Simulation summary

At the r2SCAN meta-GGA level, fcc Ir(111) with an ordered (1×1) H monolayer (primitive surface cell) (remark: the layer's order was imposed) shows a mean Ir-H bond length between added atoms and the substrate of 1.58 Å.